Calculated properties

SiO2 on the polar faces of 4H-SiC (model 3), added C atom (bonded to 1 O at 1.29 Å, 1 C at 1.44 Å and 1 Si at 1.94 Å; 1.0 Å into the amorphous SiO2 from the interface at the C face (000-1) of 4H-SiC) at interstitial C (charge +2; 1.0 Å into the amorphous SiO2 from the interface at the C face (000-1) of 4H-SiC) in a stack by HSE06 (remark: one small model of the interface; atoms move off their sites; a lower structure may be missing) → carbon partial atomic charge (IAO scheme, ground state) 0.13 e